Simulation summary

interstitial N atom in the subsurface layers of the Si/Ti-terminated Ti5Si3(0001) slab, the most weakly bound atom of an adsorbed layer of 10.4 N atoms/nm² (5 per cell), with the others left on the surface, most stable site up to 2.15 Å deep
functional: rev-vdW-DF2
remark: metastable, as a structure with one of the layer's atoms under the surface lies lower
wavenumber ν̃ of the lowest of three localised nitrogen vibrations in a static lattice: 493 cm-1
middle of the three vibrational frequencies of N (host atoms fixed): 508 cm-1
wavenumber ν̃ of the highest of three localised nitrogen vibrations in a static lattice: 525 cm-1

N* on Cu(100), the most weakly bound atom of an adsorbed layer of 10.2 N atoms/nm² (6 per cell), with the others left on the surface, most stable site
functional: rev-vdW-DF2
remark: metastable, as a structure with two adatoms bonded lies lower
wavenumber ν̃ of the lowest of three localised nitrogen vibrations in a static lattice: 361 cm-1
middle of the three vibrational frequencies of N (host atoms fixed): 667 cm-1
wavenumber ν̃ of the highest of three localised nitrogen vibrations in a static lattice: 722 cm-1

interstitial N in the subsurface of Si-terminated TaSi2(10-12), the most weakly bound atom of an adsorbed layer of 4.9 N atoms/nm² (5 per cell), with the others left on the surface, most stable site up to 2.15 Å deep
functional: rev-vdW-DF2
wavenumber ν̃ of the lowest of three localised nitrogen vibrations in a static lattice: 391 cm-1
middle of the three vibrational frequencies of N (host atoms fixed): 497 cm-1
wavenumber ν̃ of the highest of three localised nitrogen vibrations in a static lattice: 656 cm-1

transition state of nitrogen in-diffusion at the Al–Ru-terminated RuAl(110) surface, 1.3 N atoms/nm², between its most stable site on the surface and that up to 2.15 Å deep
functional: rev-vdW-DF2
vibrational wavenumber of N in the frozen host (lower of two modes normal to the path): 442 cm-1
larger of the two nitrogen normal-mode frequencies transverse to the reaction path with the host immobilized: 781 cm-1

one nitrogen atom introduced into the amorphous Ta50Si20N30 structure, in one cell, at the most stable site, with nearby atoms Ta 1.95, Ta 2.08, Ta 2.16, Ta 2.17 Å away
functional: r2SCAN meta-GGA
remark: a learned potential made the glass
wavenumber of the lowest of three localised nitrogen modes in a rigid host: 311 cm-1
N vibrational frequency (host atoms fixed, middle of three modes): 536 cm-1
wavenumber of the highest of three localised nitrogen modes in a rigid host: 732 cm-1